crystal; case; functional; remark; result
amorphous Ga-Zn-O with Ga:Zn = 1:1; "Ga atom (bonded to 4 O; 2.93 Å from the defect) at an O vacancy (charge +2; the missing O was bonded to 1 Ga and 2 Zn; nearest metals Ga at 2.3 Å, Zn at 2.4 Å, Zn at 2.9 Å, Ga at 2.9 Å and Ga at 3.1 Å)"; DFT (r2SCAN); "not checked against measurements; a learned potential made the glass; without the cell's charged background, about 0.2 eV higher per unit of positive charge; with the core hole its sign may differ"; "initial-state Ga 1s binding energy relative to the average for gallium in the defect-free film 0.05 eV; Ga 1s binding energy shift in the initial-state approximation, relative to the same atom without the defect 0.25 eV"
amorphous Ga-Zn-O with Ga:Zn = 5:1; "Ga atom (bonded to 4 O; 3.73 Å from the defect) at an O vacancy with one H 2.0 Å away (charge -1; as H on metal; the missing O was bonded to 3 Ga; the metals nearest to the vacant site are Ga at 1.2 Å, Ga at 1.5 Å, Ga at 2.9 Å, Ga at 3.3 Å and Ga at 3.5 Å)"; DFT (r2SCAN); "not checked against measurements; a learned potential made the glass; metals trap two of the electrons; includes a lasting rearrangement of the glass; without the cell's charged background, about 0.2 eV higher per unit of positive charge; with the core hole its sign may differ"; "initial-state Ga 1s binding energy relative to the average for gallium in the defect-free film -0.05 eV; Ga 1s binding energy shift in the initial-state approximation, relative to the same atom without the defect 0.04 eV"
amorphous In-Ga-Zn oxide (In:Ga:Zn = 1:3:6); "Ga atom (bonded to 4 O; 3.70 Å from the defect) at an O vacancy holding two H (charge +2; as one H on metal and a hydroxyl; the missing O was bonded to 4 Zn; nearest metals Zn at 1.8 Å, Zn at 2.1 Å, Zn at 2.7 Å, Zn at 2.9 Å and Ga at 3.5 Å)"; DFT (r2SCAN); "not checked against measurements; a learned potential made the glass; without the cell's charged background, about 0.2 eV higher per unit of positive charge; with the core hole its sign may differ"; "initial-state Ga 1s binding energy relative to the average for gallium in the defect-free film -0.05 eV; Ga 1s binding energy shift in the initial-state approximation, relative to the same atom without the defect -0.01 eV"
amorphous In-Ga-O with In:Ga = 1:5; "Ga atom (bonded to 5 O; 3.55 Å from the defect) at an O vacancy with one H 2.8 Å away (charge -1; as H on metal; the missing O was bonded to 3 Ga; the metals nearest to the vacant site are Ga at 1.5 Å, Ga at 1.7 Å, Ga at 2.2 Å, Ga at 3.2 Å and Ga at 3.3 Å)"; DFT (r2SCAN); "not checked against measurements; a learned potential made the glass; metals trap two of the electrons, and in HSE06 such forms are almost never as stable as charge +1; without the cell's charged background, about 0.2 eV higher per unit of positive charge; with the core hole its sign may differ"; "initial-state Ga 1s binding energy relative to the average for gallium in the defect-free film -0.31 eV; Ga 1s binding energy shift in the initial-state approximation, relative to the same atom without the defect 0.14 eV"
amorphous In-Ga-O with In:Ga = 1:2; "Ga atom (bonded to 5 O; 3.01 Å from the defect) at interstitial H (charge -1; as H on metal; nearest metals In at 1.8 Å, In at 1.9 Å, Ga at 2.6 Å, Ga at 3.0 Å and Ga at 3.1 Å)"; DFT (r2SCAN); "not checked against measurements; a learned potential made the glass; usually not the lowest form at this charge; includes a lasting rearrangement of the glass; without the cell's charged background, about 0.2 eV higher per unit of positive charge; with the core hole its sign may differ"; "initial-state Ga 1s binding energy relative to the average for gallium in the defect-free film 0.12 eV; Ga 1s binding energy shift in the initial-state approximation, relative to the same atom without the defect -0.11 eV"
amorphous Ga-Zn oxide (Ga:Zn = 2:1); "Ga atom (bonded to 4 O; 2.56 Å from the defect) at interstitial H (charge +1; as a hydroxyl; nearest metals Ga at 2.5 Å, Ga at 2.6 Å, Ga at 2.7 Å, Zn at 2.9 Å and Ga at 2.9 Å)"; DFT (r2SCAN); "not checked against measurements; a learned potential made the glass; includes a lasting rearrangement of the glass; without the cell's charged background, about 0.2 eV higher per unit of positive charge; with the core hole its sign may differ"; "initial-state Ga 1s binding energy relative to the average for gallium in the defect-free film 0.16 eV; Ga 1s binding energy shift in the initial-state approximation, relative to the same atom without the defect 0.19 eV"
amorphous Ga2O3; "Ga atom (bonded to 4 O; to 5 O without the defect; 2.21 Å from the defect) at an O vacancy holding one H (charge +1; as H on metal; the missing O was bonded to 3 Ga; nearest metals Ga at 1.9 Å, Ga at 2.2 Å, Ga at 2.2 Å, Ga at 3.2 Å and Ga at 3.4 Å)"; DFT (r2SCAN); "not checked against measurements; a learned potential made the glass; without the cell's charged background, about 0.2 eV higher per unit of positive charge; with the core hole its sign may differ"; "initial-state Ga 1s binding energy relative to the average for gallium in the defect-free film 0.56 eV; Ga 1s binding energy shift in the initial-state approximation, relative to the same atom without the defect 0.35 eV"
amorphous In-Ga-O with In:Ga = 1:1; "Ga atom (bonded to 4 O; 3.58 Å from the defect) at an O vacancy (charge +2; the missing O was bonded to 2 In and 1 Ga; nearest metals In at 2.1 Å, In at 2.7 Å, Ga at 3.0 Å, Ga at 3.0 Å and Ga at 3.2 Å)"; DFT (r2SCAN); "not checked against measurements; a learned potential made the glass; includes a lasting rearrangement of the glass; without the cell's charged background, about 0.2 eV higher per unit of positive charge; with the core hole its sign may differ"; "initial-state Ga 1s binding energy relative to the average for gallium in the defect-free film -0.09 eV; Ga 1s binding energy shift in the initial-state approximation, relative to the same atom without the defect -0.23 eV"
amorphous In-Ga oxide (In:Ga = 2:1); "Ga atom (neighbours O at 1.80, 1.84, 1.85 and 1.97 Å; nearest metal In at 3.10 Å), defect-free, quenched sample 5"; DFT (r2SCAN); "not checked against measurements; a learned potential made the glass"; initial-state Ga 1s binding energy relative to the average for gallium in the defect-free film 0.02 eV
amorphous In-Ga-Zn oxide (In:Ga:Zn = 1:4:1); "Ga atom (bonded to 4 O; 3.10 Å from the defect) at interstitial H (charge +1; as a hydroxyl; nearest metals Ga at 2.3 Å, Ga at 2.4 Å, Zn at 2.5 Å, Zn at 2.6 Å and Ga at 3.1 Å)"; DFT (r2SCAN); "not checked against measurements; a learned potential made the glass; without the cell's charged background, about 0.2 eV higher per unit of positive charge; with the core hole its sign may differ"; "initial-state Ga 1s binding energy relative to the average for gallium in the defect-free film 0.03 eV; Ga 1s binding energy shift in the initial-state approximation, relative to the same atom without the defect 0.14 eV"